Computed values

compound & case & functional & remark & isotropic HFCC of titanium-47 [MHz] & ⁴⁷Ti anisotropic hyperfine coupling b (A∥ = a + 2b) [MHz] \\
\hline
rutile (TiO2) & Pt-on-Ti substitution (Pt_Ti), charge +2, spin 1, about C1 symmetry, nucleus: Ti with 6 O at 1.81 to 2.14 Å, 2.14 Å from the atom with the most spin, mean of 2 alike & DD-PBE0 on HSE06 geometries & hardly checked against measurements for such a metal & 1.07 & -0.09 \\